First-principles data

Ba3B2Mn3O12 (P-62m) by PBE+U → calculated Eg sampled on the k-grid (possibly larger than the full-zone gap, set to 0 when less than 0.1 eV) 0.00 eV